First-principles data

formula  symmetry  system  method  remark  highest saddle-point energy along the In diffusion path relative to bulk In [eV]
TaN  P-62m  In migration by the interstitial mechanism  optB86b-vdW on r2SCAN geometries  not checked against measurements; may not be converged with the cell's size  14.15